Calculated properties

4H-SiC, Fe interstitial defect, 4H, charge q = 0, 2S = 2, n_def = 1 × 10²⁰ cm⁻³, isotropic average; HSE06 (partly with r2SCAN force constants) + T-matrix and Boltzmann transport (remark: the same calculation in r2SCAN missed its lab check; leaves out scattering by the defect's spin or reorientation; from a small supercell, whose images affect the defect strongly); κ_lat at room temperature with boundary scattering (L = 20 nm): 22.9 W/(m·K); κ_lat at room temperature with boundary scattering (L = 100 nm): 43.9 W/(m·K); κ_lat at room temperature with boundary scattering (L = 1000 nm): 70.0 W/(m·K)